DFT results

[r²SCAN, from the elastic constants] YAlTeO6 [No. 163]: longitudinal sound speed of a polycrystal = 7.28 km/s, shear sound speed of a polycrystal = 4.04 km/s, Debye temperature from the elastic constants = 581 K
[r²SCAN, from the elastic constants] NbBO4 [No. 141]: longitudinal sound speed of a polycrystal = 9.68 km/s, shear sound speed of a polycrystal = 5.49 km/s, Debye temperature from the elastic constants = 868 K
[r²SCAN, from the elastic constants] Kurrol's salt (NaPO3) [No. 14]: longitudinal sound speed of a polycrystal = 5.26 km/s, shear sound speed of a polycrystal = 3.01 km/s, Debye temperature from the elastic constants = 421 K
[r²SCAN, from the elastic constants] ZnAl2O4 spinel [Fd-3m]: longitudinal sound speed of a polycrystal = 8.83 km/s, shear sound speed of a polycrystal = 4.88 km/s, Debye temperature from the elastic constants = 759 K
[r²SCAN, from the elastic constants] Ba3InN (barium indium nitride) [No. 12]: longitudinal sound speed of a polycrystal = 2.45 km/s, shear sound speed of a polycrystal = 1.20 km/s, Debye temperature from the elastic constants = 111 K
[r²SCAN, from the elastic constants] InSb(P2O7)2 [No. 33]: longitudinal sound speed of a polycrystal = 5.89 km/s, shear sound speed of a polycrystal = 3.66 km/s, Debye temperature from the elastic constants = 510 K
[r²SCAN, from the elastic constants] CaBeO2 (calcium beryllium oxide) [No. 152]: longitudinal sound speed of a polycrystal = 8.98 km/s, shear sound speed of a polycrystal = 5.18 km/s, Debye temperature from the elastic constants = 782 K
[r²SCAN+U, from the elastic constants] monoclinic ZnMoO4: longitudinal sound speed of a polycrystal = 5.96 km/s, shear sound speed of a polycrystal = 2.64 km/s, Debye temperature from the elastic constants = 392 K
[r²SCAN, from the elastic constants] CsCd4As3 (cesium cadmium arsenide) [No. 123]: longitudinal sound speed of a polycrystal = 2.94 km/s, shear sound speed of a polycrystal = 1.65 km/s, Debye temperature from the elastic constants = 177 K
[r²SCAN+U, from the elastic constants] CrP2O7 [P21/c]: longitudinal sound speed of a polycrystal = 6.87 km/s, shear sound speed of a polycrystal = 3.85 km/s, Debye temperature from the elastic constants = 539 K
[r²SCAN+rVV10, from the elastic constants] Cu2CdSnTe2Se2 [C2]: longitudinal sound speed of a polycrystal = 3.77 km/s, shear sound speed of a polycrystal = 1.87 km/s, Debye temperature from the elastic constants = 206 K
[r²SCAN+rVV10, from the elastic constants] Mg2HgTe3 (magnesium mercury telluride) [No. 9]: longitudinal sound speed of a polycrystal = 3.32 km/s, shear sound speed of a polycrystal = 1.59 km/s, Debye temperature from the elastic constants = 163 K
[r²SCAN, from the elastic constants] Mg3In2S6 (magnesium indium sulfide) [No. 12]: longitudinal sound speed of a polycrystal = 5.65 km/s, shear sound speed of a polycrystal = 3.37 km/s, Debye temperature from the elastic constants = 407 K
[r²SCAN, from the elastic constants] Sc3MoN4 (scandium molybdenum nitride) [No. 217]: longitudinal sound speed of a polycrystal = 9.23 km/s, shear sound speed of a polycrystal = 5.60 km/s, Debye temperature from the elastic constants = 831 K
[r²SCAN, from the elastic constants] BaSrTa2O7 (barium strontium tantalum oxide) [No. 71]: longitudinal sound speed of a polycrystal = 5.64 km/s, shear sound speed of a polycrystal = 3.22 km/s, Debye temperature from the elastic constants = 428 K
[r²SCAN+U, from the elastic constants] BaSrCu2O4 (barium strontium copper oxide) [No. 123]: longitudinal sound speed of a polycrystal = 5.84 km/s, shear sound speed of a polycrystal = 3.35 km/s, Debye temperature from the elastic constants = 454 K